We ran PBE on MnTe (space group #164) and found that its electronic DOS in a window of about ±0.4 eV centered on the Fermi energy is 0.432 states/eV per atom and its max. atomic spin moment m$_s$ is 3.762 μB. Measurements on MnTe (NiAs type, P63/mmc) find an ordered moment of 5 μB (for Mn).
We ran PBE on MnZn (space group #221) and found that its electronic DOS in a window of about ±0.4 eV centered on the Fermi energy is 0.545 states/eV per atom, its spin polarisation of the electronic states near the Fermi level is -44.65 % and its max. atomic spin moment m$_s$ is 2.716 μB. Experimentally, Mn0.50Zn0.50 (alloy, β1, CsCl type, Pm-3m) has an ordered moment of 3.4 μB (for Mn, canted, total Mn moment, neutron diffraction).
We ran PBE+D3(BJ) on In substituting for W in NbWS4 (space group P-3m1) (25% In) (remark: doubtful) and found that its electronic DOS in a window of about ±0.4 eV centered on the Fermi energy is 0.424 states/eV per atom.
When the (0 1 0) surface of MnP-type NiGe (film 3.5 angstroms in thickness) is calculated with revPBE, the electronic DOS in a window of about ±0.4 eV centered on the Fermi energy is 0.683 states/eV per atom.
We ran LDA on ReMo2TaS4Te4 (space group Pm) and found that its electronic DOS in a window of about ±0.4 eV centered on the Fermi energy is 0.317 states/eV per atom.
When Zn at the Hg position in Pt$_3$Hg (space group #221) (1/8 substitution) is calculated with PBEsol, the electronic DOS in a window of about ±0.4 eV centered on the Fermi energy is 0.857 states/eV per atom.
When Zn at the Pt position in Ru$_3$Pt (space group #25) (x_Zn = 25%) is calculated with rSCAN, the electronic DOS in a window of about ±0.4 eV centered on the Fermi energy is 0.979 states/eV per atom.
When a neutral Ca-on-Sb antisite (site 1 of 3) in Ca2AuAgSb4 (space group P-4m2) (32-atom cell) is calculated with PW91, the electronic DOS in a window of about ±0.4 eV centered on the Fermi energy is 0.458 states/eV per atom.
When MnFeAs (space group #189) is calculated with PBE, the electronic DOS in a window of about ±0.4 eV centered on the Fermi energy is 0.522 states/eV per atom, the spin polarisation of the electronic states near the Fermi level is -33.84 % and the max. atomic spin moment m$_s$ is 2.978 μB. As measured, MnFeAs (P4/nmm) has an ordered moment of 3.6 μB (for Mn, neutron diffraction).
We ran r2SCAN+SOC on I substituting for Te in PbCdTe2 (space group R-3m) (1 in 14) (remark: doubtful) and found that its electronic DOS in a window of about ±0.4 eV centered on the Fermi energy is 0.153 states/eV per atom.
When Hf$_3$WC$_4$ (space group #166) is calculated with PBEsol, the electronic DOS in a window of about ±0.4 eV centered on the Fermi energy is 0.224 states/eV per atom.
We ran r²SCAN on O at the P position (site 2 of 2) in ordered NbAs$_{0.25}$P$_{0.75}$ (space group #5) (x_O = 8.33%) and found that its electronic DOS in a window of about ±0.4 eV centered on the Fermi energy is 0.272 states/eV per atom.
When WGeSi (space group #63) is calculated with PBEsol, the electronic DOS in a window of about ±0.4 eV centered on the Fermi energy is 0.197 states/eV per atom.
We ran PBE on Ti at the Ta position in TaIrO$_4$ (space group #31) (1/4 substitution) and found that its electronic DOS in a window of about ±0.4 eV centered on the Fermi energy is 0.370 states/eV per atom.
When hcp Al (space group P63/mmc) is calculated with PBEsol, the electronic DOS in a window of about ±0.4 eV centered on the Fermi energy is 0.406 states/eV per atom.
When beta-LuAlB$_4$ is calculated with vdW-DF-C09 (remark: doubtful), the electronic DOS in a window of about ±0.4 eV centered on the Fermi energy is 0.120 states/eV per atom.
When a neutral interstitial H atom in ordered TiSe$_{0.5}$S$_{0.5}$ (space group #44) (supercell of 32 atoms) is calculated with r²SCAN, the electronic DOS in a window of about ±0.4 eV centered on the Fermi energy is 0.300 states/eV per atom.
When NbMo$_3$Se$_8$ (space group #187) is calculated with LDA, the electronic DOS in a window of about ±0.4 eV centered on the Fermi energy is 0.222 states/eV per atom.
We ran PBE on Ni substituting for Cu in AgCuAl6 (space group Pmmm) (1 in 4) (remark: doubtful) and found that its electronic DOS in a window of about ±0.4 eV centered on the Fermi energy is 0.324 states/eV per atom.
When TiHf$_2$C$_2$N (space group #107) is calculated with PBEsol, the electronic DOS in a window of about ±0.4 eV centered on the Fermi energy is 0.237 states/eV per atom.
We ran rev-vdW-DF2 on neutral antisite S on the Te sublattice in NbWS$_2$Te$_2$ (space group #187) (supercell of 24 atoms) (remark: doubtful) and found that its electronic DOS in a window of about ±0.4 eV centered on the Fermi energy is 0.503 states/eV per atom.
When Ga at the Al position (site 1 of 2) in ordered Hf$_{1.5}$Zr$_{1.5}$AlN (space group #38) (x_Ga = 25%) is calculated with PBE, the electronic DOS in a window of about ±0.4 eV centered on the Fermi energy is 0.534 states/eV per atom.
When Sr at the La position in LaB$_6$ (space group #221) (1/4 substitution) is calculated with r²SCAN, the electronic DOS in a window of about ±0.4 eV centered on the Fermi energy is 0.114 states/eV per atom.
We ran r2SCAN+SOC on CoWP (space group #62) and found that its electronic DOS in a window of about ±0.4 eV centered on the Fermi energy is 0.574 states/eV per atom.
When neutral antisite Sn on the Si sublattice (next to 1 Ge and 3 Sn) in ordered Sn$_{0.25}$Ge$_{0.375}$Si$_{0.375}$ (space group #6) (supercell of 32 atoms) is calculated with PBE, the electronic DOS in a window of about ±0.4 eV centered on the Fermi energy is 0.121 states/eV per atom.
We ran PBE on Bi at the Pb position in PbSiGe$_2$ (space group #31) (x_Bi = 25%) and found that its electronic DOS in a window of about ±0.4 eV centered on the Fermi energy is 0.225 states/eV per atom.
We ran PBE on neutral antisite Lu on the Au sublattice in L21 LuAu$_2$In (supercell of 32 atoms) and found that its electronic DOS in a window of about ±0.4 eV centered on the Fermi energy is 0.390 states/eV per atom.
When F at the O position (next to 1 Hf and 2 W) in ordered Hf$_{0.5}$Ti$_{0.5}$WO$_4$ (space group #65) (1/16 substitution) is calculated with r²SCAN, the electronic DOS in a window of about ±0.4 eV centered on the Fermi energy is 0.310 states/eV per atom.
We ran PBE on Pb at the Sn position in D019 Ni$_3$Sn (1/6 substitution) and found that its electronic DOS in a window of about ±0.4 eV centered on the Fermi energy is 0.772 states/eV per atom.
When S at the N position (site 1 of 3) in ordered Hf$_{0.25}$Ti$_{1.75}$N (space group #38) (1/8 substitution) is calculated with r²SCAN, the electronic DOS in a window of about ±0.4 eV centered on the Fermi energy is 0.477 states/eV per atom.
We ran LDA on a neutral vacancy on the Ge sublattice (site 2 of 3) in Sn$_2$Ge$_3$Si$_7$ (space group #156) (supercell of 36 atoms) and found that its electronic DOS in a window of about ±0.4 eV centered on the Fermi energy is 0.221 states/eV per atom.
When ordered In$_{0.5}$Ga$_{0.5}$As$_{0.5}$Sb$_{0.5}$ (space group #160) (+1.5% biaxial strain in the (0001) plane, indexed on the ordered cell) is calculated with LDA, the electronic DOS in a window of about ±0.4 eV centered on the Fermi energy is 0.122 states/eV per atom.